Computed values

When Nb3N2 in R-3c is calculated with Boltzmann equation in r²SCAN (remark: without scattering by electrons; metallic, and in good metals electrons carry most of the heat; the lattice part leaves out scattering by electrons, so may be too high), the Wiedemann–Franz estimate of the electron thermal conductivity in r2SCAN at 300 K is 16.00 W m⁻¹ K⁻¹, the r2SCAN Boltzmann-transport lattice thermal conductivity anisotropy (highest/lowest direction) at 300 K is 1.01, the minimum principal component of κph(300 K) from the BTE at the r²SCAN level is 57.30 W m⁻¹ K⁻¹ and the orientation-averaged phonon thermal conductivity at 300 K from r²SCAN Boltzmann transport calculations is 57.73 W m⁻¹ K⁻¹.

We ran TASK on Sr2Ge3O8 in C2/m and found that its theoretical TASK band gap indirectness (E_dir − Eg) is 0.36 eV.

We ran r²SCAN+rVV10 on RbTlTiO3 in Cmcm and found that its lattice contribution to the thermal conductivity at 300 K, maximized over direction (Boltzmann equation, r2SCAN functional) is 2.88 W m⁻¹ K⁻¹.

We ran r²SCAN, for the best-conducting or the mean polarisation on 3R-tantalum disulphide in R3m and found that its interband onset energy (interband ε₂ = 1, best-conducting or average polarisation) is 1.93 eV and its energy of the first plasmon for the polarisation of highest conductivity or averaged over polarisations is 1.17 eV.

When Sb2AsSe2 in C2/m is calculated with r²SCAN+rVV10, the volume per atom is 26.6 Å3/atom.

When HfTi3N4 in Pm-3m is calculated with DFT-r2SCAN, the bulk elastic modulus is 287 GPa.

When ordered Hg0.25Zn0.75Te in I-42m is calculated with r²SCAN+rVV10, the bulk elastic modulus is 50 GPa.

When Zr2PdSb3 in P-4m2 is calculated with Meep, on r²SCAN+rVV10, the wire-grid polarisation extinction ratio for 193 nm light is 17.8 dB and the pass-axis transmittance of the wire grid at 193 nm is 30 %.